Computed values

Q: What does PBEsol give for NbNi₆Ge₆ (P6/mmm)?
A: The elastic constant C33 is 396.1 GPa, the elastic constant C44 is 79.37 GPa, the Poisson's ratio (Hill average) is 0.297, the longitudinal speed of sound in a polycrystal is 5.786 km/s, the transverse speed of sound in a polycrystal is 3.107 km/s and the elastic Debye temperature is 441.3 K.

Task: estimate the PBEsol result for 3R-AgInO₂.
Answer: elastic constant C33 317.0 GPa, elastic constant C44 11.20 GPa and Poisson's ratio (Hill average) 0.384

Q: What does PBEsol give for Ti₆C (P3̄1m)?
A: The elastic constant C33 is 237.1 GPa, the elastic constant C44 is 63.09 GPa, the Poisson's ratio (Hill average) is 0.275, the longitudinal speed of sound in a polycrystal is 6.970 km/s, the transverse speed of sound in a polycrystal is 3.881 km/s and the elastic Debye temperature is 517.8 K.

Q: What does HSE06 give for ZrTiPt₂Si₂ (P4̄m2)?
A: The elastic constant C33 is 254.1 GPa, the elastic constant C44 is 92.49 GPa, the Poisson's ratio (Hill average) is 0.309, the longitudinal speed of sound in a polycrystal is 5.544 km/s, the transverse speed of sound in a polycrystal is 2.913 km/s and the elastic Debye temperature is 372.1 K.

Q: What does PBEsol give for Lu₄CGa₂ (I4/mmm)?
A: The elastic constant C33 is 125.9 GPa, the elastic constant C44 is 6.73 GPa and the Poisson's ratio (Hill average) is 0.351.

Task: estimate the r²SCAN result for RuAl₅ (P3̄m1).
Answer: elastic constant C33 208.3 GPa, elastic constant C44 54.71 GPa, Poisson's ratio (Hill average) 0.258, longitudinal speed of sound in a polycrystal 6.866 km/s, transverse speed of sound in a polycrystal 3.923 km/s and elastic Debye temperature 522.3 K

Q: What does r²SCAN give for Nb5Mo (P-3m1)?
A: The elastic constant C33 is 207.4 GPa, the elastic constant C44 is 52.32 GPa, the Poisson's ratio (Hill average) is 0.440, the longitudinal speed of sound in a polycrystal is 4.987 km/s, the transverse speed of sound in a polycrystal is 1.637 km/s and the elastic Debye temperature is 213.5 K.

Task: estimate the PBEsol result for LaSb2O4Cl (P4/mmm).
Answer: elastic constant C33 100.7 GPa, elastic constant C44 13.72 GPa, Poisson's ratio (Hill average) 0.314, longitudinal speed of sound in a polycrystal 4.475 km/s, transverse speed of sound in a polycrystal 2.332 km/s and elastic Debye temperature 307.0 K

Q: What does HSE12 give for CsRb₃Gd₄S₈ (R3̄m)?
A: The elastic constant C33 is 78.74 GPa, the elastic constant C44 is 24.26 GPa, the largest spin moment on one atom is 7.026 μB, the Poisson's ratio (Hill average) is 0.246, the longitudinal speed of sound in a polycrystal is 4.148 km/s and the transverse speed of sound in a polycrystal is 2.409 km/s.

Task: estimate the r²SCAN result for ScCu₃P₂ (P3̄m1) (in the unit cell of YCu₃P₂).
Answer: elastic constant C33 98.40 GPa, elastic constant C44 22.35 GPa, Poisson's ratio (Hill average) 0.400, longitudinal speed of sound in a polycrystal 4.565 km/s, transverse speed of sound in a polycrystal 1.865 km/s and elastic Debye temperature 255.5 K

Task: estimate the rVV10 result for CS₂ (P4₂/mnm).
Answer: elastic constant C33 11.25 GPa and elastic constant C44 3.30 GPa

Task: estimate the r²SCAN result for HfCr₆P₄ (P6̄m2).
Answer: elastic constant C33 306.1 GPa, elastic constant C44 131.1 GPa, Poisson's ratio (Hill average) 0.318, longitudinal speed of sound in a polycrystal 6.923 km/s, transverse speed of sound in a polycrystal 3.578 km/s and elastic Debye temperature 517.0 K

Q: What does PBEsol give for KTlBr₂ (R3̄m) (in the unit cell of KTlI₂)?
A: The elastic constant C33 is 13.51 GPa, the elastic constant C44 is 4.94 GPa, the Poisson's ratio (Hill average) is 0.192, the longitudinal speed of sound in a polycrystal is 1.820 km/s, the transverse speed of sound in a polycrystal is 1.124 km/s and the elastic Debye temperature is 106.0 K.

Q: What does rVV10 give for Sr₄PdCuZn₂ (P6̄m2)?
A: The elastic constant C33 is 27.21 GPa, the elastic constant C44 is 7.19 GPa, the Poisson's ratio (Hill average) is 0.322, the longitudinal speed of sound in a polycrystal is 2.982 km/s, the transverse speed of sound in a polycrystal is 1.527 km/s and the elastic Debye temperature is 158.6 K.

Task: estimate the r²SCAN result for YRu₂NiGa₄ (R3̄m) (in the unit cell of YCo₂NiGa₄).
Answer: elastic constant C33 181.8 GPa, elastic constant C44 85.71 GPa, Poisson's ratio (Hill average) 0.330, longitudinal speed of sound in a polycrystal 5.479 km/s, transverse speed of sound in a polycrystal 2.760 km/s and elastic Debye temperature 374.9 K

Task: estimate the r²SCAN result for V₃Ta₂Al (P4/mmm).
Answer: elastic constant C33 277.1 GPa, elastic constant C44 51.33 GPa, Poisson's ratio (Hill average) 0.349, longitudinal speed of sound in a polycrystal 5.094 km/s, transverse speed of sound in a polycrystal 2.454 km/s and elastic Debye temperature 331.3 K

Task: estimate the PBEsol result for Ni2CoCuSn4 (P-3m1).
Answer: elastic constant C33 207.4 GPa, elastic constant C44 77.98 GPa, Poisson's ratio (Hill average) 0.308, longitudinal speed of sound in a polycrystal 4.709 km/s, transverse speed of sound in a polycrystal 2.478 km/s and elastic Debye temperature 320.8 K

Task: estimate the r²SCAN result for NaCrSe2 (P-3m1).
Answer: elastic constant C33 88.91 GPa, elastic constant C44 27.72 GPa, largest spin moment on one atom 3.084 μB, orbital moment of the most magnetic element 0.003 μB, Poisson's ratio (Hill average) 0.236 and longitudinal speed of sound in a polycrystal 4.613 km/s
When NaCrSe2 (R-3m) is measured, the ordered moment is 2.3 μB (for Cr, neutron diffraction).

Q: What does r²SCAN give for CoNi₂Si₄ (R3̄m) (in the unit cell of PtNi₂Si₄)?
A: The elastic constant C33 is 268.5 GPa, the elastic constant C44 is 87.66 GPa, the Poisson's ratio (Hill average) is 0.281, the longitudinal speed of sound in a polycrystal is 6.486 km/s, the transverse speed of sound in a polycrystal is 3.578 km/s and the elastic Debye temperature is 497.7 K.

Q: What does PBEsol give for MgPd₅Cd₂ (I4/mmm) (in the unit cell of MgPd₅Zn₂)?
A: The elastic constant C33 is 246.6 GPa, the elastic constant C44 is 134.0 GPa, the Poisson's ratio (Hill average) is 0.374, the longitudinal speed of sound in a polycrystal is 5.244 km/s, the transverse speed of sound in a polycrystal is 2.353 km/s and the elastic Debye temperature is 325.3 K.

Q: What does HSEsol give for V₃MoC₄ (P4/mmm) (remark: doubtful)?
A: The elastic constant C33 is 789.9 GPa.

Q: What does PBEsol give for Rh₂Al₂Sn (P3̄m1)?
A: The elastic constant C33 is 255.5 GPa, the elastic constant C44 is 52.46 GPa, the Poisson's ratio (Hill average) is 0.321, the longitudinal speed of sound in a polycrystal is 5.654 km/s, the transverse speed of sound in a polycrystal is 2.901 km/s and the elastic Debye temperature is 379.2 K.

Q: What does HSE06 give for Ta₄V₅ (P3̄m1) (remark: doubtful: it relaxed to a cell whose proportions differ from the given one's by over 8%)?
A: The elastic constant C33 is 301.3 GPa, the elastic constant C44 is 32.67 GPa, the Poisson's ratio (Hill average) is 0.396, the longitudinal speed of sound in a polycrystal is 4.700 km/s, the transverse speed of sound in a polycrystal is 1.951 km/s and the elastic Debye temperature is 264.1 K.

Q: What does PBEsol give for InSc₃N₄ (R3m)?
A: The elastic constant C33 is 233.4 GPa, the elastic constant C44 is 37.73 GPa, the Poisson's ratio (Hill average) is 0.359, the longitudinal speed of sound in a polycrystal is 6.872 km/s, the transverse speed of sound in a polycrystal is 3.225 km/s and the elastic Debye temperature is 442.9 K.

Task: estimate the PBEsol result for La₅Ag₂Sn (I4/mcm).
Answer: elastic constant C33 60.10 GPa, elastic constant C44 17.55 GPa, Poisson's ratio (Hill average) 0.342, longitudinal speed of sound in a polycrystal 3.036 km/s, transverse speed of sound in a polycrystal 1.488 km/s and elastic Debye temperature 161.1 K

Task: estimate the PBEsol result for CdSc4Ir2 (R-3m).
Answer: elastic constant C33 165.4 GPa, elastic constant C44 44.88 GPa, Poisson's ratio (Hill average) 0.371, longitudinal speed of sound in a polycrystal 4.404 km/s, transverse speed of sound in a polycrystal 1.994 km/s and elastic Debye temperature 249.7 K

Task: estimate the PBEsol result for Pd5GeP (P4/mmm).
Answer: elastic constant C33 264.1 GPa, elastic constant C44 51.48 GPa, Poisson's ratio (Hill average) 0.366, longitudinal speed of sound in a polycrystal 5.054 km/s, transverse speed of sound in a polycrystal 2.321 km/s and elastic Debye temperature 318.7 K

Q: What does GFN1-xTB (tight binding) give for MoW₃S₇Te (P3m1) (remark: doubtful: it relaxed to a cell whose proportions differ from the given one's by over 8%)?
A: The elastic constant C33 is 103.8 GPa, the elastic constant C44 is 13.03 GPa and the Poisson's ratio (Hill average) is 0.254.

Q: What does PBEsol give for ScMo2B6 (P6/mmm)?
A: The elastic constant C33 is 408.1 GPa, the elastic constant C44 is 210.3 GPa, the Poisson's ratio (Hill average) is 0.207, the longitudinal speed of sound in a polycrystal is 9.371 km/s, the transverse speed of sound in a polycrystal is 5.697 km/s and the elastic Debye temperature is 906.6 K.

Q: What does rev-vdW-DF2 give for YGaO3 (P4mm)?
A: The elastic constant C33 is 141.5 GPa, the elastic constant C44 is 5.45 GPa and the Poisson's ratio (Hill average) is 0.388.

Q: What does r²SCAN give for CaNiGa6 (P4/mmm)?
A: The elastic constant C33 is 135.0 GPa, the elastic constant C44 is 33.10 GPa, the Poisson's ratio (Hill average) is 0.302, the longitudinal speed of sound in a polycrystal is 4.577 km/s, the transverse speed of sound in a polycrystal is 2.439 km/s and the elastic Debye temperature is 311.8 K.

Q: What does PBEsol give for RbScSSe (R3m) (on the lattice of KScSSe)?
A: The elastic constant C33 is 111.3 GPa, the elastic constant C44 is 42.23 GPa, the Poisson's ratio (Hill average) is 0.267, the longitudinal speed of sound in a polycrystal is 5.020 km/s, the transverse speed of sound in a polycrystal is 2.830 km/s and the elastic Debye temperature is 325.9 K.